Simulation summary

| Formula | Symmetry | Case | Functional | Remark | Result |
|---|---|---|---|---|---|
| bare m-HfO2(-111) surface | - | C atom (in C2H3O2; bonded to 3 H and C) of reacted acetic acid (split into C2H3O2 (on Hf) and H (on O)), coverage 0.76 per nm² | r²SCAN+rVV10 | other products may be lower | internuclear distance of the carbon-hydrogen bond 1.09 Å; d(C–C) 1.49 Å; z coordinate relative to the highest non-hydrogen atom of the slab without adsorbate 2.6 Å |
| the gas-phase dissociation H3PO4 → HOPO2OH + H | - | parent molecule: phosphoric acid | PBE0-D3(BJ)//ωB97X-D3(BJ) | not checked against measurements | bond dissociation energy at 0 K 4.57 eV |
| Zn2SnO4 | P4122 | B-for-Zn substitution, on the 4a site with 6 O neighbours at a mean 2.13 Å | r2SCAN | - | nearest-neighbor B-O distance (charge state +1) 1.39 Å; B off-site displacement, q = +1 0.96 Å |
| low-density a-InGaZnO4 model with ρ = 4.75 g·cm⁻³ | - | In atom (bonded to 5 O; 3.95 Å from the defect) at interstitial H (charge -1; as H on metal; nearest metals In at 1.9 Å, In at 2.1 Å, In at 2.8 Å, In at 2.8 Å and Zn at 2.9 Å) | r2SCAN | not checked against measurements; a learned potential made the glass; the structure isn't a minimum in HSE06; usually not the lowest form at this charge; without the cell's charged background, about 0.2 eV higher per unit of positive charge; with the core hole its sign may differ | initial-state In 1s core-level shift (CLS) from the mean In binding energy in the defect-free film -0.20 eV; ΔEB(In 1s, initial state) with respect to the same site in the defect-free cell -0.30 eV |
| gas-phase silylation Ni(acac)2 + SiH4 → Ni(SiH3)(acac) + Hacac | - | Hacac: acetylacetone (enol), acac: acetylacetonate | r²SCAN-D4//ωB97X-D3(BJ) | not checked against measurements; a ground state's spin is unsure | ΔH_rxn at 298 K 141.1 kJ mol⁻¹ |
| gaseous tris(methylcyclopentadienyl)scandium (Sc(MeCp)3) | - | C atom (bonded to 3 H and C; one of 3 alike), isolated molecule | RPBE ΔSCF on r²SCAN+rVV10 geometries | its lab check passed, but lacked some of these elements | C 1s core-electron binding energy (CEBE) relative to vacuum after calibration to a single measured line 290.43 eV; XPS chemical shift of C 1s vs. C bonded to 4 H in CH4(g) -0.41 eV |
| Ba-doped m-Hf0.5Zr0.5O2 (P21/c), 9.38 cat% Ba, with 4.69% compensating O vacancies | - | stress-free, one quasi-random Zr15Hf14Ba3O61 cell | r²SCAN+rVV10 | - | CN_eff(Ba) 6.4; average bond length lav of Ba 2.581 Å; CN_eff(Hf) 6.3; average bond length lav of Hf 2.112 Å; CN_eff(Zr) 6.4; average bond length lav of Zr 2.138 Å |
| gas-phase reaction Al(N(CH3)2)2F → AlH(N(CH3)2)F + CH3NCH2 | - | - | PBE0-D3(BJ) | the same calculation in ωB97M-V missed its lab check on main-group barriers; the saddle lies below the separated products | activation enthalpy at 298 K (one step) 168.3 kJ mol⁻¹; S(TS) − S(reactants) at 298 K and 1 bar, single step 9 J/(mol K) |
| rearranged form of bare β-Ga2O3(010), after replacing 10.2 O per nm² by S | - | 1.37 nm² cell | r²SCAN+rVV10 | a rebuilt layer, which a real surface needn't reach; from a provisional projection | average Ga-O back-bond ICOHP before surface modification (bonds that stay intact, surface Ga that receives 1 added S) -5.05 eV; bond-averaged ICOHP for intact back bonds from surface Ga with 1 added S to neighboring O, after modification -5.07 eV |
| CaPtSb | Pnma | r2SCAN structure, axes b < a < c | PBEsol | - | ρ₀λ product along a (constant mean free path approximation) 26.1 ×10⁻¹⁶ Ω m²; (ρ₀λ)_b, constant mean free path 12.8 ×10⁻¹⁶ Ω m²; ρλ along the c axis at constant λ 25.6 ×10⁻¹⁶ Ω m²; ρ0λ from the directionally averaged conductivity in the constant-mean-free-path approximation 19.3 ×10⁻¹⁶ Ω m² |
| amorphous Ga-Zn-O with Ga:Zn = 5:1 | - | 14 O atoms (those within 4 Å of the defect) at an O vacancy (charge +2; the missing O was bonded to 2 Ga and 2 Zn; nearest metals Ga at 2.2 Å, Ga at 2.4 Å, Zn at 2.5 Å, Zn at 2.7 Å and Ga at 3.0 Å) | r2SCAN | not checked against measurements; a learned potential made the glass; includes a lasting rearrangement of the glass; without the cell's charged background, about 0.2 eV higher per unit of positive charge | mean initial-state ΔEB(O 1s) relative to the same atoms with no defect 0.39 eV |
| C | Fd-3m | H on C's site, neutral, 1 unpaired electron, H relaxed off the site, 1e20 defects/cm³ | r²SCAN + T-matrix and Boltzmann transport | this method missed its lab check; leaves out scattering by the defect's spin or reorientation | ⟨τph-def⁻¹⟩ at 4 THz 0.56 ns⁻¹; ⟨τph-def⁻¹⟩ at 6 THz 3.0 ns⁻¹; ⟨τph-def⁻¹⟩ at 8 THz 11 ns⁻¹; ⟨τph-def⁻¹⟩ at 12 THz 75 ns⁻¹; ⟨τph-def⁻¹⟩ at 16 THz 170 ns⁻¹; ⟨τph-def⁻¹⟩ at 24 THz 110 ns⁻¹ |